First-principles data

Within r²SCAN+rVV10//rev-vdW-DF2, MoCp(CO)2(NO) adsorbed on Mo(321) precovered with 10.8 H per nm² (lateral cell area: 1.67 nm²) (remark: the same calculation in rev-vdW-DF2 missed its lab check on clean surfaces; an adsorbed state may be short-lived) is found to have a surface binding energy of the adsorbate, Eb (negative if bound) of -5.30 eV.
Zr(NMe2)4 adsorbed on a free monolayer of WS2 (not dissociated, surface concentration 0.72E14 cm-2) was studied in rev-vdW-DF2//r²SCAN+rVV10 (remark: not checked against measurements), where its adsorption energy, negative when adsorption is favourable equals -0.73 eV.
Al(C2H5)3 on Al/Rh-terminated RhAl(110) with 3.0 preadsorbed CH2CHCH2 per nm² (lateral cell area: 1.01 nm²) was studied in optB88-vdW//rev-vdW-DF2 (remark: the same calculation in rev-vdW-DF2 missed its lab check on clean surfaces; it may split as it lands), where its surface binding energy of the adsorbate, Eb (negative if bound) equals -1.20 eV and its coverage-induced change in adsorption energy from the clean surface (positive if weaker) equals 0.52 eV.
Within r²SCAN+rVV10//rev-vdW-DF2, Al(CH3)2Cl adsorbed on Al-terminated Al3Ti(110) precovered with 8.6 Br per nm² (1.4 nm² cell) (remark: the same calculation in rev-vdW-DF2 missed its lab check on clean surfaces; the surface itself rearranges; the layer rearranges into a lower form than its reference; may include a further rebuilding of the surface) is found to have a surface binding energy of the adsorbate, Eb (negative if bound) of -0.29 eV.
HNMe2 adsorbed on bare tetragonal SrTiO3(001), SrO-ended (not dissociated, surface concentration 0.83E14 cm-2) was studied in HSE06-D3//r²SCAN+rVV10 (remark: the real surface's reconstruction is left out), where its adsorption energy, negative when adsorption is favourable equals -1.00 eV.
CH3NH2 on Al/Cu-terminated η2-CuAl(001) (axis setting b < c < a) was studied in optB88-vdW//rev-vdW-DF2 (remark: the same calculation in rev-vdW-DF2 missed its lab check), where its surface binding energy of the adsorbate, Eb (negative if bound) equals -1.38 eV and its ΔEf (vs. CH4(g), NH3(g), H2(g)) equals -0.36 eV.
Within r²SCAN+rVV10//rev-vdW-DF2, CH3CHCH2 adsorbed on the Al/Cu-terminated (101) surface of θ-CuAl2 (remark: the same calculation in rev-vdW-DF2 missed its lab check) is found to have a surface binding energy of the adsorbate, Eb (negative if bound) of -0.49 eV and a formation energy (reference species: CH4(g), H2(g)) of 2.68 eV.
Within ωB97M-V//r²SCAN+rVV10, SF6 on clean Si0.5Ge0.5(100), p(2×2) reconstruction with asymmetric (buckled) dimers (not dissociated, surface concentration 0.82E14 cm-2) (remark: the same calculation in r2SCAN+rVV10 missed its lab check; one random arrangement of the alloy; at best metastable, as a reacted form is lower in r2SCAN+rVV10) is found to have an adsorption energy, negative when adsorption is favourable of -0.30 eV.
SiMe3(NMe2) adsorbed on α-cristobalite SiO2(101) with 4.9 Si-H per nm² (not dissociated, surface concentration 0.61E14 cm-2) was studied in RPBE-D3//r²SCAN+rVV10 (remark: not checked against measurements), where its adsorption energy, negative when adsorption is favourable equals -0.44 eV.
Within rev-vdW-DF2, N2O* on C2H5-precovered Ru(0001), 4.9 C2H5 nm⁻² (lateral cell area: 1.02 nm²) (remark: this method missed its lab check on clean surfaces; the layer has a lower arrangement that the search missed; the search may have missed a lower arrangement of the layer) is found to have a surface binding energy of the adsorbate, Eb (negative if bound) of -1.25 eV.
Within optB88-vdW//rev-vdW-DF2, Hf(CH3O)(MeCp)2(CH3) adsorbed on Hf/N-terminated HfN(100) (remark: the same calculation in rev-vdW-DF2 missed its lab check) is found to have a surface binding energy of the adsorbate, Eb (negative if bound) of -2.52 eV and a ΔEf [Hf(s), CH4(g), H2O(g), H2(g) reference] of 8.50 eV.
Si2H6 on the fluorinated anatase TiO2(101) surface, terminal F 5.2 nm⁻², bridging F 5.2 nm⁻² (not dissociated, surface concentration 0.86E14 cm-2) was studied in r²SCAN+rVV10 (remark: not checked against measurements; at best metastable, as a reacted form is lower in r2SCAN+rVV10), where its adsorption energy, negative when adsorption is favourable equals -0.29 eV.
Within RPBE//rev-vdW-DF2, SiCl4 on Co/Si-terminated CoSi(100) with 3.4 preadsorbed CO per nm² (lateral cell area: 1.17 nm²) (remark: the same calculation in rev-vdW-DF2 missed its lab check on clean surfaces) is found to have a surface binding energy of the adsorbate, Eb (negative if bound) of 0.24 eV and a coverage-induced change in adsorption energy from the clean surface (positive if weaker) of -0.02 eV.
Within RPBE//rev-vdW-DF2, SiHCl3 on silicon-terminated tetragonal WSi2(112) with a pre-existing N(CH3)2 coverage of 4.0 per nm² (lateral cell area: 1.24 nm²) (remark: the same calculation in rev-vdW-DF2 missed its lab check on clean surfaces) is found to have a surface binding energy of the adsorbate, Eb (negative if bound) of 0.20 eV and a coverage-induced change in adsorption energy from the clean surface (positive if weaker) of -0.02 eV.
Pt(MeCp)Me3 adsorbed on fluorinated bixbyite In2O3(111), with 3.4 bridging F per nm² (not dissociated, surface concentration 0.56E14 cm-2) was studied in rev-vdW-DF2//r²SCAN+rVV10 (remark: not checked against measurements), where its adsorption energy, negative when adsorption is favourable equals -1.00 eV.
AlH(CH3)2* on Al–Ni-terminated NiAl(110) with 2.4 preadsorbed Cp groups per nm² (lateral cell area: 1.64 nm²) was studied in RPBE//rev-vdW-DF2 (remark: the same calculation in rev-vdW-DF2 missed its lab check on clean surfaces; the layer rearranges into a higher form than its reference, and a lower one may exist; the search may have missed a lower arrangement of the layer), where its surface binding energy of the adsorbate, Eb (negative if bound) equals -0.57 eV.
SiO adsorbed on O-precovered (11.8 nm⁻²) Si-terminated Mo3Si(110) (lateral cell area: 1.35 nm²) was studied in r²SCAN+rVV10//rev-vdW-DF2 (remark: the same calculation in rev-vdW-DF2 missed its lab check on clean surfaces; the surface itself rearranges; the layer rearranges into a higher form than its reference, and a lower one may exist; the layer has a lower arrangement that the search missed), where its surface binding energy of the adsorbate, Eb (negative if bound) equals -2.72 eV and its coverage-induced change in adsorption energy from the clean surface (positive if weaker) equals 0.39 eV.
Within r²SCAN+rVV10//rev-vdW-DF2, H2 adsorbed on Ir(111) precovered with 2.5 (Cp) per nm² (1.61 nm² cell) (remark: the same calculation in rev-vdW-DF2 missed its lab check on clean surfaces) is found to have a surface binding energy of the adsorbate, Eb (negative if bound) of -0.11 eV.
SiHF3 on ZrSi2(021) (axes c < a < b), Si termination was studied in optB88-vdW//rev-vdW-DF2 (remark: the same calculation in rev-vdW-DF2 missed its lab check), where its surface binding energy of the adsorbate, Eb (negative if bound) equals -0.28 eV and its ΔEf (vs. HF(g), SiH4(g), H2(g)) equals -4.35 eV.
Within rev-vdW-DF2, cyclo-CH(CH3)CH2CH2CH2CH2 adsorbed on Rh(100) (remark: this method missed its lab check) is found to have a surface binding energy of the adsorbate, Eb (negative if bound) of -0.78 eV and a formation energy (reference species: CH4(g), H2(g)) of 3.22 eV.
Within rev-vdW-DF2//r²SCAN+rVV10, Zr(NMe2)4 adsorbed on amorphous HfO2 with 6.7 F per nm² (not dissociated, surface concentration 0.84E14 cm-2) (remark: not checked against measurements; one small patch, and a learned potential made the glass; the surface is metastable, as it has a lower form) is found to have an adsorption energy, negative when adsorption is favourable of -2.39 eV.
Within optB88-vdW//rev-vdW-DF2, SiH3CH3 on Si-terminated CoSi2(111) with 3.6 preadsorbed CO per nm² (lateral cell area: 1.12 nm²) (remark: the same calculation in rev-vdW-DF2 missed its lab check on clean surfaces) is found to have a surface binding energy of the adsorbate, Eb (negative if bound) of -0.46 eV and a coverage-induced change in adsorption energy from the clean surface (positive if weaker) of -0.11 eV.
Within RPBE-D3//r²SCAN+rVV10, trisilylamine adsorbed on β-Si3N4(0001) with 6.0 OH and 6.0 NH per nm² (not dissociated, surface concentration 0.67E14 cm-2) (remark: not checked against measurements; the surface is metastable, as it has a lower form) is found to have an adsorption energy, negative when adsorption is favourable of -0.53 eV.
AlH2F adsorbed on the ZrAl3(110) surface, D0₂₃ structure, Al-terminated was studied in RPBE//rev-vdW-DF2 (remark: the same calculation in rev-vdW-DF2 missed its lab check), where its surface binding energy of the adsorbate, Eb (negative if bound) equals -1.61 eV and its E_form (ref. Al(s), HF(g), H2(g)) equals -2.02 eV.